DFT results

compound; space group; functional; remark; energy relative to the composition-weighted average of Cu₃VTe₄ and Ag₃VTe₄ in their P-43m forms [meV per atom]
Ag₂CuTe₄V; P-42m; DFT-r2SCAN; doubtful: the cell and its end members may not have kept one structure; -5.788